With r²SCAN+U, with HSE06's ε∞, we obtain for V4Ta2O9 [P321] a static k value of 15.0.